DFT (r2SCAN) gives CsBiMoSe₅ in P1, no. 1 a cell volume per atom of 32 Å^3/atom.
r2SCAN+rVV10 predicts that CoGaSn₂Sb₃ in Pmmm, no. 47 has a total magnetic moment per atom of 0.0 μB per atom.
r2SCAN+rVV10 gives Bi2Sb2TeSe5 in P21/m a density ρ of 6.75 g/cc, an energy above the lowest-energy combination of other phases of 21 meV/atom and a crystal binding energy relative to isolated atoms of 2.99 eV atom⁻¹.
DFT (PBEsol) predicts that Hf₃Co₂Pd₁₃Sn₂ in C2/m, no. 12 has a density ρ of 12.43 g/cc, an energy above the lowest-energy combination of other phases of 113 meV/atom and an electronic density of states at the Fermi level N(EF) of 0.53 per eV per atom.
r2SCAN+rVV10 gives Y₂PtSe₅ in P3̄, no. 147 a total magnetic moment per atom of 0.0 μB per atom.
DFT (r2SCAN) predicts that BaAl₂O₃(TeO₃) in P2₁2₁2₁, no. 19 has a calculated energy band gap of 4.2 eV.
DFT (r2SCAN) gives KBa3CrTiRu2O12 in Cmme a formation enthalpy of -2.4 eV atom⁻¹.
r2SCAN+rVV10 predicts that a LiZnIn₃Bi₄(110) slab in P4̄3m, no. 215 has a surface energy of 0.5 J m⁻².